{"formula": "Mg3Hf2TiN6", "case": "(100) film, about 13 Å thick (on the ordered crystal's own axes), with Zn for the outermost Mg", "xc": "GGA-PBEsol", "mean NN distance [Å]": 2.108, "thickness t measured between outermost atomic centres [Å]": 11.02, "nearest-neighbour distance from a substitution site to the rest of the slab [Å]": 2.123}
{"formula": "Pt6Ni5P", "sg": "Immm, No. 71", "xc": "r2SCAN+rVV10", "N(E) within ~0.4 eV of EF [states/eV per atom]": 0.947, "near-EF spin polarization [%]": -61.86, "largest single-site spin moment (m_max) [μB]": 0.941}
{"formula": "Pt5AlSi", "sg": "P4/mmm, No. 123", "case": "Cd substituting for Al (Cd(Al)), site fraction 1/4", "xc": "r2SCAN+SOC", "remark": "doubtful", "substitution energy [eV]": 2.0}
{"formula": "K3CuC4N4", "sg": "R3c, No. 161", "case": "B substituting for C (B(C)) (2-fold site), site fraction 1/8", "xc": "r2SCAN50", "remark": "doubtful", "calculated largest Eg near the Fermi energy [eV]": 5.311}
{"formula": "BaCrS2", "sg": "P4/nmm, No. 129", "xc": "PBEsol+DMFT", "largest long-lived d-shell local moment in the paramagnetic state [μB]": 3.823, "largest instantaneous d-electron local moment [μB]": 3.958}
{"formula": "V3Mo8", "sg": "C2/m", "case": "Cr substituting for V (site 2 of 2), 1 in 9", "xc": "GGA-PBEsol", "substitution energy [eV]": 0.6}
{"formula": "CaY2Ag6", "sg": "P6/mmm", "case": "(10-10) surface, 7.0 Å film", "xc": "LDA", "remark": "doubtful: it includes the strain energy of another functional's geometry", "specific surface energy [J/m²]": 1.4}
{"formula": "Mg2SbAsSe6", "sg": "R3, No. 146", "xc": "PET-OMAD-S+D3(BJ) (machine-learned potential)", "average volume per atom [Å³ per atom]": 23}
{"formula": "UIr3", "sg": "Pm-3m", "case": "(111) surface, 4.6 Å film", "xc": "GGA-PBEsol", "N(E) within ~0.2 eV of EF [states/eV per atom]": 1.702}
{"formula": "(100)-oriented MgIr8 surface", "sg": "I4/mmm, No. 139", "case": "slab thickness = 8.2 Å", "xc": "HSEsol", "remark": "doubtful: it includes the strain energy of another functional's geometry", "specific surface energy [J/m²]": 3.5}
{"formula": "(10-10)-oriented Pt8Ag surface", "sg": "P-31m, No. 162", "case": "slab thickness = 8.3 Å", "xc": "r²SCAN", "calculated band gap [eV]": 0.0}
{"formula": "Ba2AuCuAs2", "sg": "P-6m2, No. 187", "case": "Pb substituting for Cu (Pb(Cu)), site fraction 1/4", "xc": "LDA", "N(E) within ~0.4 eV of EF [states/eV per atom]": 0.284}
{"formula": "MnN2Cl2", "sg": "C2/m", "xc": "r2SCAN+rVV10", "remark": "not the ground state", "largest single-site spin moment (m_max) [μB]": 4.573}
{"formula": "MgSc2Au4Al", "sg": "R-3m, No. 166", "case": "Sn substituting for Mg (Sn(Mg)), site fraction 1/4", "xc": "HSE06", "N(E) within ~0.4 eV of EF [states/eV per atom]": 0.362}
{"formula": "(11-20)-oriented Y2PdSe surface", "sg": "R-3m, No. 166", "case": "slab thickness = 3.9 Å", "xc": "TM", "remark": "doubtful: it includes the strain energy of another functional's geometry", "specific surface energy [J/m²]": 1.1}
{"formula": "YInS2", "sg": "R3m", "xc": "r²SCAN", "bulk modulus K [GPa]": 38}